DFT results

barium lanthanum silver sulfide Ba2LaAg5S6 (C2/m), Te atom occupying a S lattice site (Te_S) (next to 5 Ag), 1/12 substitution by r2SCAN → substitution energy 0.60 eV
ordered Hf0.5Zr1.5CS (P3m1), Br atom occupying a S lattice site (Br_S) (next to 3 Hf and 3 Zr), 1/8 substitution by SevenNet-0 (machine-learned potential) → substitution energy 1.67 eV
SrCaNb2O6 (I-42m), Bi substituting for Ca, 1 in 4 by r2SCAN+SOC → substitution energy 5.21 eV
yttrium antimonide Y5Sb3 (P63/mcm), In atom occupying a Sb lattice site (In_Sb), 1/12 substitution by PBEsol → substitution energy 1.43 eV
francium vanadium nitride FrVN2 (Fd-3m), Nb atom occupying a vanadium lattice site (Nb_V), 1/8 substitution by PET-MAD-S 1.6 (machine-learned potential) → substitution energy -0.23 eV
In7As5Sb2 (C2/m), S atom occupying a Sb lattice site (S_Sb), 1/4 substitution by rev-vdW-DF2 (remark: doubtful: it includes the strain energy of another functional's geometry) → substitution energy -1.61 eV
titanium platinum nickel silicide TiPt4Ni3Si8 (Pm), Au atom occupying a Pt lattice site (Au_Pt) (site 2 of 4), 1/8 substitution by optPBE-vdW (remark: doubtful: it includes the strain energy of another functional's geometry) → substitution energy 1.57 eV
ordered Si0.5Ge0.25Sn0.25 (P2/m), Al atom occupying a Si lattice site (Al_Si) (next to 1 Ge and 3 Si), 1/16 substitution by WC (remark: doubtful: it includes the strain energy of another functional's geometry) → substitution energy -0.33 eV
C11b Cr2Al (I4/mmm), Ge substituting for Al, 1 in 9 by vdW-DF3-opt2 → substitution energy 0.18 eV
ScCu5 intermetallic (P6/mmm), Zn atom occupying a Cu lattice site (Zn_Cu) (6-fold site), 1/30 substitution by LDA (remark: doubtful: it includes the strain energy of another functional's geometry) → substitution energy -0.23 eV
GaGe2Bi (I-42d), Sb atom occupying a Ge lattice site (Sb_Ge), 1/16 substitution by r2SCAN+SOC (remark: doubtful: it includes the strain energy of another functional's geometry) → substitution energy 0.13 eV
yttrium manganese sulfide Y2MnS4 (Cmc21), As atom occupying a S lattice site (As_S) (site 4 of 4), 1/16 substitution by HSE06 (remark: not the ground state) → substitution energy 3.01 eV
TiMo4 (R-3m), Ag substituting for Ti, 1 in 7 by r2SCAN → substitution energy 2.75 eV
indium gallium zinc oxide (R3m), Be atom occupying a Zn lattice site (Be_Zn), 1/7 substitution by PET-OMat-S (machine-learned potential) → substitution energy -1.80 eV
strontium ruthenium iron oxide SrRuFeO6 (P312), Mn atom occupying a Fe lattice site (Mn_Fe), 1/6 substitution by OFR2 (remark: doubtful: it includes the strain energy of another functional's geometry) → substitution energy -1.67 eV
Cu3TeS3F (R3m), Al atom occupying a Te lattice site (Al_Te), 1/4 substitution by MS-B86bl (remark: doubtful: it includes the strain energy of another functional's geometry) → substitution energy -3.76 eV
Sc5Si2Sb (Fmmm), Ta substituting for Sc (4-fold site), 1 in 20 by OFR2 (remark: doubtful: it includes the strain energy of another functional's geometry) → substitution energy 0.56 eV
CsCl-type NiMn, Rh atom occupying a Ni lattice site (Rh_Ni), 1/16 substitution by r2SCAN → substitution energy -0.44 eV
TiRhCu4 intermetallic (F-43m), Hf atom occupying a Ti lattice site (Hf_Ti), 1/4 substitution by r2SCAN+SOC → substitution energy -0.65 eV
Sr2Zn4GaSn3 intermetallic (P-4m2), Sb atom occupying a Sn lattice site (Sb_Sn) (4-fold site), 1/12 substitution by MACE-MPA-0 (machine-learned potential) → substitution energy -0.02 eV
rutile iridium(IV) oxide, Pd atom occupying an Ir lattice site (Pd_Ir), 1/8 substitution by r2SCAN+SOC (remark: doubtful: it includes the strain energy of another functional's geometry) → substitution energy 1.55 eV
Sn3PtS5Te3 (Cm), Al atom occupying a Sn lattice site (Al_Sn) (site 1 of 3), 1/6 substitution by PET-OMAD-S (machine-learned potential) (remark: doubtful: it includes the strain energy of another functional's geometry) → substitution energy -0.99 eV
Sc2SiTe (R-3m), P atom occupying a Si lattice site (P_Si), 1/7 substitution by r2SCAN+D3(BJ) → substitution energy -2.28 eV
Nb3Si2 (P4/mbm), Au substituting for Si, 1 in 12 by vdW-DF-cx (remark: doubtful: it includes the strain energy of another functional's geometry) → substitution energy 1.38 eV